Simulation summary

According to PBEsol, a neutral Rb vacancy (3-fold site) in Rb2S (space group Pnma) (24-atom cell) has a mean outward NN displacement Δr around the defect of 0.256 Å and a maximum atomic displacement in the host lattice of 0.326 Å.